First-principles data

1. reaction [Ru(H2O)6]²⁺ + C2H2N3⁻ ⇌ [Ru(C2H2N3)(H2O)5]⁺ + H2O in aqueous solution, ligand, in any protonation state: 1,2,4-triazole: ωB97M-V/SMD//B3LYP-D4 with no outer waters (remark: this method missed its lab check; the method's mean absolute error on like measurements is 8.1 log units) decadic logarithm of the complexation constant at 25 °C 15.5, standard reaction Gibbs energy at 25 °C -88.2 kJ/mol
2. HfF3(H2O)5+ + F- = HfF4(H2O)2 + 3 H2O (aqueous): ωB97M-V/C-PCM//B3LYP-D4 with no outer waters (remark: the same calculation in ωB97M-V/SMD missed its lab check; a structure keeps a stray imaginary mode) decadic logarithm of the complexation constant at 25 °C 25.0
3. the aqueous equilibrium [Zn(H2O)6]²⁺ + C7H5N2⁻ ⇌ [Zn(C7H6N2)(OH)(H2O)2]⁺ + 3 H2O, ligand, in any protonation state: benzimidazole: DLPNO-CCSD(T)/CBS//B3LYP-D4 plus ωB97M-V/SMD solvation with no outer waters (remark: the same calculation in ωB97M-V/SMD missed its lab check; the method's mean absolute error on like measurements is 9.5 log units) decadic logarithm of the complexation constant at 25 °C 13.9
4. ligand substitution [Ru(H2O)6]³⁺ + C5H10NO2S⁻ → [Ru(C5H10NO2S)(H2O)3]²⁺ + 3 H2O in water, ligand, in any protonation state: L-methioninate: ωB97M-V/SMD//B3LYP-D4 with no outer waters (remark: this method missed its lab check; the method's mean absolute error on like measurements is 8.1 log units) decadic logarithm of the complexation constant at 25 °C 37.3, standard reaction Gibbs energy at 25 °C -212.8 kJ/mol
5. reaction [Mg(H2O)6]²⁺ + H2PO4⁻ ⇌ [Mg(H2PO4)(H2O)5]⁺ + H2O in aqueous solution, ligand, in any protonation state: phosphate: ωB97M-V/C-PCM//B3LYP-D4 with no outer waters (remark: the same calculation in ωB97M-V/SMD missed its lab check) decadic logarithm of the complexation constant at 25 °C 7.9
6. the aqueous equilibrium [Ni(H2O)6]²⁺ + CH4N2S ⇌ [Ni(CH4N2S)(H2O)5]²⁺ + H2O, ligand, in any protonation state: thiourea: LC-ωPBE-D3(BJ)/SMD//B3LYP-D4 with no outer waters (remark: the same calculation in ωB97M-V/SMD missed its lab check; the method's mean absolute error on like measurements is 8.8 log units) decadic logarithm of the complexation constant at 25 °C 2.5
7. the aqueous equilibrium [Co(H2O)6]³⁺ + C2H2N3⁻ ⇌ [Co(C2H3N3)(OH)(H2O)4]²⁺ + H2O, ligand, in any protonation state: 1,2,4-triazole: ωB97M-V/SMD//B3LYP-D4 with 12 explicit outer waters plus a DLPNO-CCSD(T) correction found without them (remark: the same calculation in ωB97M-V/SMD missed its lab check; the method's mean absolute error on like measurements is 2.3 log units) decadic logarithm of the complexation constant at 25 °C 14.9
8. formation of [Ga(NH3)2(H2O)4]³⁺ from [Ga(NH3)(H2O)5]³⁺ and NH3 in water with loss of H2O: LC-ωPBE-D3(BJ)/SMD//B3LYP-D4 with no outer waters (remark: the same calculation in ωB97M-V/SMD missed its lab check; the method's mean absolute error on like measurements is 8.8 log units) decadic logarithm of the complexation constant at 25 °C 8.5
9. complexation equilibrium [Ni(H2O)6]²⁺ + I⁻ ⇌ [NiI(H2O)5]⁺ + H2O in water: r2SCAN-D4/SMD//B3LYP-D4 with 12 explicit outer waters (remark: the same calculation in ωB97M-V/SMD missed its lab check; the method's mean absolute error on like measurements is 1.9 log units) decadic logarithm of the complexation constant at 25 °C -1.4
10. formation of [Au(C3H4N2)(H2O)3]³⁺ from [Au(H2O)4]³⁺ and C3H4N2 in water with loss of H2O, ligand, in any protonation state: imidazole: r2SCAN-D4/SMD//B3LYP-D4 with 12 explicit outer waters (remark: the same calculation in ωB97M-V/SMD missed its lab check; the method's mean absolute error on like measurements is 1.9 log units) decadic logarithm of the complexation constant at 25 °C 12.8
11. reaction [Ce(HO2)(H2O)6]²⁺ + HO2⁻ ⇌ [Ce(HO2)2(H2O)5]⁺ + H2O in aqueous solution, ligand, in any protonation state: peroxide: ωB97M-V/C-PCM//B3LYP-D4 with no outer waters (remark: the same calculation in ωB97M-V/SMD missed its lab check) decadic logarithm of the complexation constant at 25 °C 20.0
12. the aqueous equilibrium [Co(H2O)6]²⁺ + C3H6NO3⁻ ⇌ [Co(C3H6NO3)(H2O)4]⁺ + 2 H2O, ligand, in any protonation state: L-serinate: PBE0-D3(BJ)/SMD//B3LYP-D4 with 12 explicit outer waters (remark: the same calculation in ωB97M-V/SMD missed its lab check; the method's mean absolute error on like measurements is 2.2 log units) decadic logarithm of the complexation constant at 25 °C 11.0
13. displacement of 2 H2O from [ZrCl2(H2O)6]²⁺ by Cl⁻ to yield [ZrCl3(H2O)4]⁺ in water: ωB97M-V/SMD//B3LYP-D4 with no outer waters (remark: this method missed its lab check; the method's mean absolute error on like measurements is 8.1 log units) decadic logarithm of the complexation constant at 25 °C 9.4, standard reaction Gibbs energy at 25 °C -53.7 kJ/mol
14. aqueous-phase ligand substitution step [Zn(H2O)6]²⁺ + CH5N ⇄ [Zn(CH5N)(H2O)5]²⁺ + H2O, ligand, in any protonation state: methylamine: ωB97M-V/SMD//B3LYP-D4 with no outer waters (remark: this method missed its lab check; the method's mean absolute error on like measurements is 8.1 log units) decadic logarithm of the complexation constant at 25 °C 3.5, standard reaction Gibbs energy at 25 °C -19.8 kJ/mol
15. aqueous complex formation ([Cu(H2O)6]^2+ + C4H5NO4^2- = [Cu(C4H5NO4)(H2O)3] + 3 H2O), ligand, in any protonation state: iminodiacetate: LC-ωPBE-D3(BJ)/SMD//B3LYP-D4 with no outer waters (remark: the same calculation in ωB97M-V/SMD missed its lab check; the method's mean absolute error on like measurements is 8.8 log units) decadic logarithm of the complexation constant at 25 °C 30.1
16. the aqueous equilibrium [Pb(H2O)6]²⁺ + SO4²⁻ ⇌ [Pb(SO4)(H2O)3] + 3 H2O, ligand, in any protonation state: sulfate: r2SCAN-D4/SMD//B3LYP-D4 with 12 explicit outer waters (remark: the same calculation in ωB97M-V/SMD missed its lab check; the method's mean absolute error on like measurements is 1.9 log units) decadic logarithm of the complexation constant at 25 °C 3.9
17. the aqueous equilibrium [Ni(H2O)6]²⁺ + C2H8N2 ⇌ [Ni(C2H8N2)(H2O)4]²⁺ + 2 H2O, ligand, in any protonation state: ethylenediamine: r2SCAN-D4/SMD//B3LYP-D4 with no outer waters (remark: the same calculation in ωB97M-V/SMD missed its lab check; the method's mean absolute error on like measurements is 8.8 log units) decadic logarithm of the complexation constant at 25 °C 14.2
18. reaction [Au(H2O)2]⁺ + C2H3O2⁻ ⇌ [Au(C2H3O2)(H2O)] + H2O in water, ligand, in any protonation state: acetate: r2SCAN-D4/SMD//B3LYP-D4 with no outer waters (remark: the same calculation in ωB97M-V/SMD missed its lab check; the method's mean absolute error on like measurements is 8.8 log units) decadic logarithm of the complexation constant at 25 °C 11.6
19. aqueous equilibrium [Cd(H2O)7]²⁺ + C2H4O7P2⁴⁻ ⇌ [Cd(C2H4O7P2)(H2O)4]²⁻ + 3 H2O, ligand, in any protonation state: 1-hydroxyethane-1,1-diphosphonate: ωB97M-V/SMD//B3LYP-D4 with no outer waters (remark: this method missed its lab check; the method's mean absolute error on like measurements is 8.1 log units) decadic logarithm of the complexation constant at 25 °C 26.4, standard reaction Gibbs energy at 25 °C -150.5 kJ/mol